First-principles data

AlGa₃O₆ in Cm / MACE-MPA-0+D3(BJ) (machine-learned potential) / energy of mixing from Ga2O3 and Al2O3 in the C2/m structure: 0.084 meV/atom